{"compound": "ScMgIn(131) surface", "space_group": "Cmmm, #65", "method": "r²SCAN", "surface energy [J/m²]": 0.98}
{"compound": "WNiOs(001) surface", "space_group": "Ama2, #40", "system": "without spin polarization", "method": "r²SCAN", "surface energy [J/m²]": 3.11}
{"compound": "NbRhIr2", "space_group": "P4/mmm", "system": "(110) surface", "method": "r²SCAN", "surface energy [J/m²]": 3.11}
{"compound": "YNi(210) surface", "space_group": "Pm-3m, #221", "system": "without spin polarization", "method": "r²SCAN", "surface energy [J/m²]": 1.40}
{"compound": "YPd2Ga2(103) surface", "space_group": "I4/mmm, #139", "method": "r²SCAN", "surface energy [J/m²]": 1.18}
{"compound": "LuNbOs2", "space_group": "Fm-3m", "system": "(331) surface", "method": "r²SCAN", "surface energy [J/m²]": 2.68}
{"compound": "W2TcIr(010) surface", "space_group": "Pmm2, #25", "method": "r²SCAN", "surface energy [J/m²]": 2.58}
{"compound": "VMo3(102) surface", "space_group": "P4/mmm, #123", "method": "r²SCAN", "surface energy [J/m²]": 3.05}
{"compound": "NbMoIr2(110) surface", "space_group": "Pmm2, #25", "method": "r²SCAN", "surface energy [J/m²]": 2.83}
{"compound": "ScAgSn(10-12) surface", "space_group": "P6_3mc, #186", "method": "r²SCAN", "surface energy [J/m²]": 1.14}
{"compound": "Ti4MoAl3(001) surface", "space_group": "I4/mmm, #139", "method": "r²SCAN", "surface energy [J/m²]": 1.94}
{"compound": "ScMgTl(0001) surface", "space_group": "P6_3/mmc, #194", "method": "r²SCAN", "surface energy [J/m²]": 1.06}
{"compound": "distrontium titanate(100) surface", "space_group": "P2_1/c, #14", "system": "different surface termination", "method": "r²SCAN", "surface energy [J/m²]": 1.12}
{"compound": "geikielite (magnesium titanium trioxide)", "system": "(20-25) facet", "method": "r²SCAN", "surface energy [J/m²]": 1.33}
{"compound": "MoSi2-type Au2Al(110) surface", "space_group": "I4/mmm, #139", "method": "r²SCAN", "surface energy [J/m²]": 0.77}
{"compound": "beta-MoB", "space_group": "Cmcm", "system": "(150) surface", "method": "r²SCAN", "surface energy [J/m²]": 3.03}